First-principles data

We ran r²SCAN+rVV10 on a surface Ru atom (bonded to 9 Ru, and to O of the adsorbate; level with the adsorbate-free surface's top heavy atom; one of 3 alike) beside intact adsorbed Ru(acac)3 on bare Ru(0001) (coverage 0.63 per nm²) (remark: partly dissociated, with a bond stretched by over 18%) and found that its shortest Ru-Ru bond distance is 2.56 Å, its longest Ru–Ru bond length is 2.76 Å and its r(Ru_surf–O_ads) is 2.05 Å.